Computed values

Compound  System  Theory  Remark  Result
a regular Si-O bond near the interface of amorphous SiO2 on amorphous InGaZnO4  0.1 Å into the amorphous InGaZnO4 from interface 2, total charge 0, reaction: Si-O + H2O → Si-OH + H-O  r2SCAN + transition-state theory with a kT/h prefactor  one path at one site in one model; not checked against measurements  log10 of the ZPE-corrected forward rate constant in s⁻¹ at 125 °C -5.8; log10 of the ZPE-corrected forward rate constant in s⁻¹ at 400 °C 2.1
a-HfO₂/a-In₃GaZn₂O₈ interface with a nearby oxygen vacancy  0.5 Å into the amorphous In3GaZn2O8 from interface 1, total charge 0, reaction: the O vacancy + H2 → 2 H on its cations  RPBE + transition-state theory with a kT/h prefactor  one path at one site in one model; not checked against measurements  log10 of the ZPE-corrected forward rate constant in s⁻¹ at 125 °C 0.8; log10 of the ZPE-corrected forward rate constant in s⁻¹ at 400 °C 6.0; base-10 logarithm of the reverse rate constant (s⁻¹) including zero-point energy at 125 °C 4.1; base-10 logarithm of the reverse rate constant (s⁻¹) including zero-point energy at 400 °C 7.9
a Ge dangling bond (backed by two Ge and one Si) near the interface of SiO2 on relaxed Si0.25Ge0.75(001)  0.5 Å into the Si0.25Ge0.75 from interface 2, total charge +1, reaction: Ge-H + H in a bond of the channel → bare Ge + H2  HISS + transition-state theory with a kT/h prefactor  one path at one site in one model; the same calculation in HSE06 missed its lab check  log10 of the ZPE-corrected forward rate constant in s⁻¹ at 125 °C -7.0; log10 of the ZPE-corrected forward rate constant in s⁻¹ at 400 °C 1.4; base-10 logarithm of the reverse rate constant (s⁻¹) including zero-point energy at 125 °C 3.0; base-10 logarithm of the reverse rate constant (s⁻¹) including zero-point energy at 400 °C 7.3
N dangling bond (backed by two Si) near the interface of Si₂N₂O on Si(001)  4.6 Å into the amorphous Si2N2O from interface 1, total charge 0, reaction: N-H → bare N + H on a nearby anion  HISS + transition-state theory with a kT/h prefactor  one path at one site in one model; not checked against measurements  log10 of the ZPE-corrected forward rate constant in s⁻¹ at 125 °C -23.8; log10 of the ZPE-corrected forward rate constant in s⁻¹ at 400 °C -8.6; base-10 logarithm of the reverse rate constant (s⁻¹) including zero-point energy at 125 °C 2.5; base-10 logarithm of the reverse rate constant (s⁻¹) including zero-point energy at 400 °C 7.0
O vacancy near the interface of SiO₂ on Si₀.₇₅Ge₀.₂₅(001) at the in-plane lattice constant of Si  0.1 Å into the amorphous SiO2 from interface 1, total charge 0, reaction: Si-Si + H2 → Si-H + H-Si  HSE06 + transition-state theory with a kT/h prefactor  one path at one site in one model; not checked against measurements  log10 of the ZPE-corrected forward rate constant in s⁻¹ at 125 °C -14.0; log10 of the ZPE-corrected forward rate constant in s⁻¹ at 400 °C -2.7; base-10 logarithm of the reverse rate constant (s⁻¹) including zero-point energy at 125 °C -20.9; base-10 logarithm of the reverse rate constant (s⁻¹) including zero-point energy at 400 °C -6.9
a Si dangling bond (backed by two O and one Si) near the interface of SiO2 on Si(001) (model 2)  0.9 Å into the amorphous SiO2 from interface 1, total charge 0, reaction: Si• + HCl → Si-Cl + H  HSE06 + transition-state theory with a kT/h prefactor  one path at one site in one model; a route with other bond changes is lower; not checked against measurements  log10 of the ZPE-corrected forward rate constant in s⁻¹ at 125 °C 6.0; log10 of the ZPE-corrected forward rate constant in s⁻¹ at 400 °C 9.1; base-10 logarithm of the reverse rate constant (s⁻¹) including zero-point energy at 125 °C 6.5; base-10 logarithm of the reverse rate constant (s⁻¹) including zero-point energy at 400 °C 9.4
threefold-coordinated C atom on a top-layer Si site (three C neighbors, one dangling bond) near the polar 4H-SiC/SiO₂ interface in model 4  0.9 Å into the 4H-SiC from interface 1, the Si face, (0001), of 4H-SiC against SiO2, total charge 0, reaction: C• + HF → C-F + H  HSE06 + transition-state theory with a kT/h prefactor  one path at one site in one model; not checked against measurements  log10 of the ZPE-corrected forward rate constant in s⁻¹ at 125 °C -18.1; log10 of the ZPE-corrected forward rate constant in s⁻¹ at 400 °C -5.2; base-10 logarithm of the reverse rate constant (s⁻¹) including zero-point energy at 125 °C 0.7; base-10 logarithm of the reverse rate constant (s⁻¹) including zero-point energy at 400 °C 5.9
a regular Si-O bond near the interface of SiO2 on GaN(1-100)  1.3 Å into the amorphous SiO2 from interface 1, total charge 0, reaction: Si-O + H2 → Si-H + H-O  RPBE + transition-state theory with a kT/h prefactor  one path at one site in one model; not checked against measurements  log10 of the ZPE-corrected forward rate constant in s⁻¹ at 125 °C -22.0; log10 of the ZPE-corrected forward rate constant in s⁻¹ at 400 °C -7.5; base-10 logarithm of the reverse rate constant (s⁻¹) including zero-point energy at 125 °C -1.6; base-10 logarithm of the reverse rate constant (s⁻¹) including zero-point energy at 400 °C 4.6